Calculated properties

compound, system, method, result
"fluorinated monoclinic HfO2(001), 7.6 nm⁻² bridging F, then 0.9 nm⁻² O swapped for 2 F each", "recoil ejection of HfF from the surface, outward-normal kick to the whole HfF group incl. shared ligands, 5 Hf-O, 1 Hf-F and 1 F-Hf bonds to the surface, Hf 2.23 Å below the highest atom, 1.06 nm² cell, 0 K, one trajectory, 27.05 eV recoil, departing fragment = kicked atoms plus ligands that stayed on them, minus any that broke away", r²SCAN molecular dynamics, M_frag (atomic spheres) at 87.99 fs 0.00 Bohr magnetons; M_frag (atomic spheres) at 104.06 fs 0.00 Bohr magnetons; M_frag (atomic spheres) at 124.35 fs 0.00 Bohr magnetons; M_frag (atomic spheres) at 146.35 fs 0.00 Bohr magnetons; M_frag (atomic spheres) at 167.07 fs 0.00 Bohr magnetons; M_frag (atomic spheres) at 191.78 fs 0.00 Bohr magnetons
1L MoS2 + 2.9 Cl nm⁻², "recoil ejection of MoCl3 from the surface, one trajectory at 0 K in a 1.40 nm² cell, MoCl3 recoiling as a unit along the outward normal with 1.534 eV, with 2 Mo-S bonds to the surface and Mo 2.06 Å under the highest atom, departing fragment: kicked atoms with clinging ligands, less any broken away", r²SCAN molecular dynamics, M_frag (atomic spheres) at 45.73 fs 1.80 Bohr magnetons; M_frag (atomic spheres) at 117.92 fs 1.65 Bohr magnetons; M_frag (atomic spheres) at 245.32 fs 0.97 Bohr magnetons